Simulation summary

| crystal | symmetry | case | functional | remark | result |
|---|---|---|---|---|---|
| UCo3 | C2/m, No. 12 | Co-site Fe (Fe_{Co}) (site 1 of 3), 1 out of 27 | HSE06 hybrid DFT | doubtful: it includes the strain energy of another functional's geometry | substitution energy 1.1 eV |
| NbRu2NiAl2 | Amm2, No. 38 | - | GGA-PBEsol | - | density of states within about 0.4 eV of the Fermi level 0.546 states/eV per atom |
| Ir2RhNiAl4 | P4mm, No. 99 | neutral Ni antisite on the Ir site (Ni_{Ir}) (8-fold site), calculated in a cell of 32 atoms | r2SCAN meta-GGA | - | mean outward shift of the defect site's first shell of neighbours -0.043 Å; largest shift of a host atom 0.046 Å |
| HfZrTa2Se8 | - | neutral vacancy on the Se sublattice (V_{Se}) (next to 2 Hf and 1 Ta) in a sheet, 36-atom simulation cell, with respect to the elemental phases | GGA-PBEsol | - | formation energy 2.5 eV |